First-principles data

AlI$_{3}$ adsorbate on Ni$_{2}$Al$_{3}$(10-11), Al-terminated by rev-vdW-DF2 (remark: some starts fell apart, so it may be short-lived) -> change in zero-point energy upon adsorption 0.01 eV, net Bader charge of the adsorbate -1.21 e, ΔWF on adsorption, 1.21 nm² per adsorbate 0.70 eV, highest harmonic wavenumber of the adsorbate 368 cm-1